| Compound | Theory | Theoretical widest band gap in the vicinity of the Fermi level [eV] | Theoretical gap between the highest occupied and lowest unoccupied levels [eV] |
|---|---|---|---|
| rocksaline MgMoN2 | PBEsol+SOC | 0.748 | 0.748 |